Calculated properties

ordered HfGeTe0.5Se0.5 in P4mm
functional: r2SCAN+rVV10
mean atomic volume: 20.6 Å^3/atom

Lu-Mg compound Lu2Mg7 in R3m
functional: r2SCAN
mean atomic volume: 24.4 Å^3/atom